DFT results

At the HSE06 on r2SCAN+rVV10 geometries level, NaCl-type AlN with Lu substituting 33.3% of the cations (stress-free, one quasi-random Al32Lu16N48 cell) (remark: this method missed its lab check) shows a calculated band gap (counting any defect levels) of 2.65 eV.
At the DFT (PBEsol) level, AlN with 8.33% cation-site In doping in the layered-hexagonal (h-BN-type) phase, layers held planar (clamped to the wurtzite phase's (0001) plane at +1% biaxial strain, one quasi-random Al44In4N48 cell) (remark: the same calculation in HSE06 missed its lab check) shows a calculated band gap (counting any defect levels) of 2.81 eV.
According to rev-vdW-DF2 with spin-orbit coupling, a stack of α-In2Se3 (fourfold side down), α-In2Se3 (fourfold side down) and α-In2Se3 (fourfold side up) (bottom to top) in AbBcA CaAbC BaCcB stacking (sites lettered from the bottom, anions in capitals) (remark: not checked against measurements; rough, as the gap is nearly or fully closed; a negative gap means that bands overlap) has a calculated band gap of -0.01 eV.
At the r2SCAN+rVV10 level, antipolar orthorhombic Pbca HfO$_2$ with a calcium cation fraction of 3.12% and a compensating oxygen-vacancy concentration of 1.56% of O sites (clamped to the polar phase's (111) plane at -2% biaxial strain, in its own lowest orientation, one quasi-random Hf31CaO63 cell) (remark: not checked against measurements) shows a calculated band gap (counting any defect levels) of 4.31 eV.
At the r2SCAN+rVV10 level, monoclinic P21/c Hf$_{0.5}$Zr$_{0.5}$O$_2$ co-doped with Ca (6.25%) and Nb (12.5%) on the cation sublattice (stress-free, one quasi-random Hf13Zr13Nb4Ca2O64 cell) (remark: not checked against measurements) shows a calculated band gap (counting any defect levels) of 3.50 eV.
According to DFT-LDA, a rutile cell of 8 TiO$_2$ formula units in which 1 Zn and 2 Sb occupy Ti sites (lowest arrangement found, stress-free, space group Imm2) (remark: not checked against measurements) has a calculated band gap of 1.94 eV.
At the HSE06 hybrid DFT level, the P21/c monoclinic phase of Hf$_{0.5}$Zr$_{0.5}$O$_2$ with Ca dopants at 3.12% of cation sites and charge-neutralizing O vacancies at 1.56% of sites (stress-free, one quasi-random Zr16Hf15CaO63 cell) (remark: not checked against measurements) shows a calculated band gap (counting any defect levels) of 5.40 eV.
According to r2SCAN meta-GGA, HfO$_2$:Al,F (Pbcn, Al cation fraction 3.12%, F anion fraction 1.56%) (stress-free, one quasi-random Hf31AlO63F cell) (remark: not checked against measurements) has a calculated band gap (counting any defect levels) of 5.21 eV.
According to DFT-LDA, tetragonal (P42/nmc) Hf$_{0.5}$Zr$_{0.5}$O$_2$ co-doped with La on 6.25% and Ga on 6.25% of the cation sites, with compensating vacancies on 3.12% of the O sites (stress-free, one quasi-random Hf14Zr14La2Ga2O62 cell) (remark: not checked against measurements) has a calculated band gap (counting any defect levels) of 3.97 eV.
According to HSE06 on r2SCAN+rVV10 geometries, a parallel bilayer of HfS2 on ZrS2 in AbC BcA stacking (sites lettered from the bottom, anions in capitals, strained to a common lattice) (remark: not checked against measurements) has a calculated band gap of 1.86 eV.
At the DFT (PBEsol) level, Al$_{0.75}$Sc$_{0.25}$N in the sodium chloride structure with Zn occupying 2.08% of the cation positions and O occupying 2.08% of the anion positions (stress-free, one quasi-random Al35Sc12ZnN47O cell) (remark: the same calculation in HSE06 missed its lab check) shows a calculated band gap (counting any defect levels) of 1.79 eV.
At the DD-PBE0 on r2SCAN+rVV10 geometries level, Ge-doped anatase TiO$_2$ (4 Ge replacing Ti per 8 f.u.) (one quasi-random cell, stress-free, space group P2221) (remark: not checked against measurements) shows a calculated band gap of 4.01 eV.
At the HSE06 on r2SCAN+rVV10 geometries level, HfO$_2$:Y,F (Pbcn, Y cation fraction 3.12%, F anion fraction 1.56%) (stress-free, one quasi-random Hf31YO63F cell) (remark: not checked against measurements) shows a calculated band gap (counting any defect levels) of 6.54 eV.
According to HSE06 on r2SCAN+rVV10 geometries, lutetium-doped wurtzite GaN (41.7% of cation sites) (stress-free, one quasi-random Ga28Lu20N48 cell, uniform polarization reversal through the layered hexagonal structure) has a calculated band gap (at the transition state) of 2.27 eV.
At the r2SCAN meta-GGA level, wurtzite AlN with 8.33% Mg and 8.33% Ti on the cation sublattice ((0001) film at -1% biaxial strain, one quasi-random Al40Mg4Ti4N48 cell) (remark: the same calculation in HSE06 missed its lab check) shows a calculated band gap (counting any defect levels) of 2.33 eV.
At the r2SCAN meta-GGA level, polar o-HfO$_2$ with 6.25% of the cations replaced by B and 1.56% of the O sites left vacant as compensation (stress-free, one quasi-random Hf30B2O63 cell) (remark: not checked against measurements) shows a calculated band gap (counting any defect levels) of 4.47 eV.
According to HSE06 on r2SCAN+rVV10 geometries, rock salt Al0.75Sc0.25N with La on 4.17% of the cation sites (stress-free, one quasi-random Al34Sc12La2N48 cell) (remark: this method missed its lab check) has a calculated band gap (counting any defect levels) of 2.45 eV.
At the r2SCAN+rVV10 level, sphalerite-structure Al$_{0.67}$Sc$_{0.33}$N:Gd (4.17 at.% of cations) (stress-free, one quasi-random Al30Sc16Gd2N48 cell) (remark: the same calculation in HSE06 missed its lab check; 4f levels left out) shows a calculated band gap (counting any defect levels) of 3.00 eV.
According to HSE06 on r2SCAN+rVV10 geometries, Pca2_1 Hf$_{0.5}$Zr$_{0.5}$O$_2$:Sc with 6.25% Sc on the cation sublattice and 1.56% compensating plus 3.12% uncompensated V_O on the O sublattice (stress-free, one quasi-random Hf15Zr15Sc2O61 cell, lowest unconstrained path found for polarization reversal in 32 formula units) has a calculated band gap (at the transition state) of 2.14 eV.
According to HSE06 on r2SCAN+rVV10 geometries, Hf$_{0.5}$Zr$_{0.5}$O$_2$ in the polar orthorhombic Pca2_1 structure with Gd replacing 6.25% and Ge replacing 3.12% of the cations, charge-balanced by vacancies on 1.56% of the O sites (stress-free, one quasi-random Zr15Hf14Gd2GeO63 cell, uniform polarization reversal with the polar and spacer layers swapping roles) (remark: 4f levels left out) has a calculated band gap (at the transition state) of 5.25 eV.
At the r2SCAN+rVV10 level, the perovskite compound SrZrO$_3$ ((110) film at -2% biaxial strain, space group Pnma) (remark: not checked against measurements) shows a calculated band gap of 4.40 eV.
According to DFT-LDA, polar Pca2₁ HfO$_2$ with cation-site fractions of 12.5% Ga and 12.5% Ta (stress-free, one quasi-random Hf24Ga4Ta4O64 cell) (remark: not checked against measurements) has a calculated band gap (counting any defect levels) of 3.54 eV.
At the DFT (PBEsol) level, sphalerite-structure Al$_{0.75}$Sc$_{0.25}$N:Y (8.33 at.% of cations) (stress-free, one quasi-random Al32Sc12Y4N48 cell) (remark: the same calculation in HSE06 missed its lab check) shows a calculated band gap (counting any defect levels) of 2.63 eV.
At the HSE06 on r2SCAN+rVV10 geometries level, sphalerite-structure ZnO:Cd (41.7 at.% of cations) (stress-free, one quasi-random Zn28Cd20O48 cell) (remark: this method missed its lab check) shows a calculated band gap (counting any defect levels) of 1.61 eV.